Calculated properties

- molybdenum disilicide/silicon(001) interface, with Se segregation: r²SCAN with HSE06 band edges (remark: this method failed its lab check) φ_Bn 0.52 eV, φ_Bp 0.60 eV
- triclinic Nb2Se9(010)/orthorhombic molybdenum trioxide (100) heterojunction: r²SCAN+rVV10 with HSE06 band edges valence band offset ΔE_v (positive if lower in MoO3) 2.50 eV, conduction band offset ΔE_c (positive if lower in MoO3) 0.79 eV